We ran a mean-field microkinetic model on RPBE//rev-vdW-DF2 (worse than guessing on published processes) on thermal atomic layer deposition of Mo on Mo(321) using Mo(CO)6, O2 and H2, pulsed in that order (doses: 10 Pa for 2 s then 100 Pa for 10 s then 100 Pa for 10 s, with 5 s purges) (remark: this model missed its lab check; every site acts as a step edge in the model; the model has no sink for the precursor's carbon, so any that stays limits growth; saturation is unsure, as dense layers rebuild the surface; unlimited, CVD-like growth from an endless supply of gas, with solid Mo2C favoured) and found that its net growth per cycle of molybdenum at a deposition temperature of 400 °C is 28000 atoms/nm².
When an extra Sb atom in amorphous Ru46W28N26 (relaxed from the largest voids, mean over sites) is calculated with r2SCAN (remark: a learned potential made the glass), the Bader partial charge of antimony at rest, not at the saddle point is 0.26 e, the volume enclosed by the zero-flux surfaces around Sb at its equilibrium site is 19.8 Å3, the magnetic moment of Sb at its equilibrium site is 0 μB and the relaxed NN distance around Sb is 2.57 Å.
We ran RPBE//r2SCAN+rVV10 on the reaction O-H* + In(acac)3 → O-In(acac)2* + Hacac (first ligand exchange) on hydroxylated α-Al2O3(0001) with 15.3 bridging OH per nm² (in-plane supercell area of 1.37 nm²) (remark: r2SCAN+rVV10 missed its lab check on barriers; a higher saddle may lie on the way) and found that its overall barrier for reaction and desorption, taken as the largest uphill energy difference from any earlier to any later state is 2.67 eV.
We ran r2SCAN on HSE06 geometries on the Ta_Hf–Y_Hf pair in monoclinic HfO2 (charge +1, spin 1/2, about C1 symmetry, nucleus: Ta with 7 O at 1.90 to 2.20 Å, part of the defect, 3.71 Å from the atom with the most spin) and found that its ∫(ρ↑ − ρ↓) dV over the atom's Voronoi cell is -0.002 electrons.
When the Na_Sr–Na_Sr pair in antiferrodistortive SrTiO3 (charge -1, spin 1/2, about C1 symmetry, nucleus: Sr with 12 O at 2.63 to 2.92 Å, 2.92 Å from the atom with the most spin) is calculated with HSE06 (remark: this charge is never the stable one; some of the distortion may be the host's own), the ⁸⁷Sr QCC (eQV_zz/h) is 8.44 MHz, the asymmetry parameter η is 0.34, the ∫(ρ↑ − ρ↓) dV over the atom's Voronoi cell is -0.003 electrons, the atomic s spin population ρ_s (PAW sphere) is -0.002 electrons and the N_d↑ − N_d↓ in the atom's PAW sphere is -0.002 electrons.
When Zr_Bi in tellurobismuthite (Bi2Te3) is calculated with DD-RSH-CAM (remark: a further charge may be stable; this method missed its lab check), the maximum stable charge state, q_max is 1 e and the lowest thermodynamically stable charge state is 0.00 e.
We ran rev-vdW-DF2 with HSE06 band edges on Al_i in Zn4SeS3 (P-43m) (chemically ordered alloy, elemental reservoirs (Δμ_i = 0 for all species)) (remark: a lower state may be missing; the guest may have taken a host atom's site; not checked against measurements) and found that its formation energy (E_F = E_g/2) is 2.49 eV and its most stable charge state with the Fermi level at midgap is 1 e.
We ran rev-vdW-DF2 on H2 on Si-terminated NiSi2(111) with 9.5 Cl atoms per nm² preadsorbed (in-plane cell area 1.15 nm²) (remark: the surface itself rearranges) and found that its H–H bond length in the adsorbate is 0.75 Å.